First-principles data

Formula, System, Functional, Remark, Result
clean m-ZrO2(-111), "F atom (in C4F4; bonded to C; F-C 1.35 Å; one of 2 alike) of reacted hexafluorobutadiene (split into C4F4 (on O and Zr) and 2 × F (on Zr)), surface concentration Γ = 0.75 nm⁻²", HSE06 ΔSCF on r2SCAN+rVV10 geometries, "its lab check passed, but had no case like this; other products may be lower", F 1s core-electron binding energy (CEBE) from the adsorbate-free substrate's vacuum level on a scale anchored to one measured line 692.12 eV
the gas-phase abstraction TaI5 + CH3 → TaI4 + CH3I, -, ωB97M-V//ωB97X-D3(BJ), this method missed its lab check on activation energies; strong spin-orbit coupling is left out, activation enthalpy at 298 K relative to the separated reactants on the doublet surface 8.2 kJ/mol